First-principles data

DFT-PBEsol gives TaNbSi (Fmmm) an electronic DOS in a window of about ±0.2 eV centered on the Fermi energy of 0.618 states/eV per atom, a GH of 111.9 GPa, a Hill Young's modulus EH of 286.1 GPa, a polycrystalline Poisson's ratio ν (Hill average) of 0.279, a longitudinal wave velocity of the polycrystalline aggregate of 5.890 km s⁻¹ and a polycrystalline shear wave velocity of 3.263 km s⁻¹.
WC predicts that ZrNiAuAl (P-3m1) has an electronic DOS in a window of about ±0.2 eV centered on the Fermi energy of 0.495 states/eV per atom.
DFT (LDA) predicts that the (110) facet of Mg3Au2In (P4/mmm) (film 9.4 angstroms in thickness) has a workfunction of 3.91 eV.
SCAN predicts that YB6 (Pm-3m) has an electronic DOS in a window of about ±0.4 eV centered on the Fermi energy of 0.121 states/eV per atom.
MS-PBEl predicts that the point defect Zr_In× in Zr6PdIn (Pm-3) (supercell size: 32 atoms, reference: pure elements) (remark: doubtful: it includes the strain energy of another functional's geometry) has an E_f of 1.59 eV.
HISS gives V2Pt3Se5Te5 (Cm) a total magnetic moment per atom of 0.17 Bohr magnetons per atom.
DFT-HSE06 predicts that the (100) facet of Zr2Si (I4/mmm) (film 5.8 angstroms in thickness) (remark: doubtful: it includes the strain energy of another functional's geometry) has a specific surface energy of 1.94 J/m^2.
DFT-r2SCAN gives the (11-20) surface of rhombohedral BaBiO3 (R-3) (6.2 Å film) a CBM depth below vacuum of 4.29 eV.
HISS gives the (100) facet of Au3SnSb2 (I4/mmm) (film 4.0 angstroms in thickness) an electronic DOS in a window of about ±0.2 eV centered on the Fermi energy of 0.348 states/eV per atom.
DFT-HSE06 gives the point defect V_La× in La3TlC (Pm-3m) (supercell of 35 atoms) an electronic DOS in a window of about ±0.4 eV centered on the Fermi energy of 0.558 states/eV per atom.
DFT-PBEsol gives Sn3O4 (Pbam) an enthalpy of formation of -1.46 eV atom⁻¹.
DFT-PBEsol predicts that the (010) surface of CdZn3Se2Te2 (Cm) (8.4 Å film) has a theoretical energy band gap of 1.80 eV.